Simulation summary

Formula	Symmetry	Functional	Remark	ΔE$_{mix}$ vs. P4/mmm CsMg$_4$As$_3$ and P4/mmm RbMg$_4$As$_3$ [meV atom⁻¹]
CsRb2Mg12As9	Cmmm	SCAN	doubtful: it includes the strain energy of another functional's geometry	0.893